At the PET-MAD-S 1.6 (machine-learned potential) level, SnPbTe2 (space group P4/mmm) shows a mixing energy relative to PbTe and SnTe in the Fm3̄m structure of 5.737 meV atom⁻¹.